Computed values

With r2SCAN, we obtain for TiV6Fe2 [C2/m] a net magnetization of 0.0 μ_B/atom.
Calculations on orthorhombic CaMgCo₂F₈ [Cmmm, #65] with r2SCAN+U yield an average cobalt spin moment with its induced spin polarisation included of 3 μB.